{"formula": "(112̄0)-oriented strontium titanate surface", "sg": "R3̄, No. 148", "case": "film thickness 5.4 Å", "xc": "DFT-HSE06", "mean distance to the nearest neighbour [Å]": 1.957, "distance between the film's outermost nuclei [Å]": 4.733, "shortest distance between two atoms [Å]": 1.767}
{"formula": "Sr3Au4Cu2", "sg": "C2/m", "case": "Mn substituting for Cu, 1 in 6", "xc": "DFT-PBEsol", "substitution energy [eV]": 1.16}
{"formula": "BaCu2InS4", "sg": "I-42m", "case": "neutral In-on-Ba antisite, 32-atom cell, from the pure elements", "xc": "DFT-HSE06", "remark": "doubtful: it includes the strain energy of another functional's geometry", "formation energy [eV]": 4.20}
{"formula": "ordered In₁.₅Ga₀.₅NAs", "sg": "Cm, No. 8", "case": "neutral In_Ga, 48-atom simulation cell, with respect to the elemental phases", "xc": "DFT-HSE06", "remark": "doubtful: it includes the strain energy of another functional's geometry", "formation energy [eV]": 0.61}